| crystal | symmetry | case | functional | calculated smallest direct gap [eV] | hole mass (harmonic mean over directions) [m_e] | experiment |
|---|---|---|---|---|---|---|
| chalcopyrite silver indium sulfide | I-42d | uniaxially strained by -1% along [110] | HSE06 | 1.555 | 0.438 | unstrained AgInS2 (chalcopyrite, I-42d): band gap 1.9 eV (direct, at unspecified low temperature, electroreflectance) |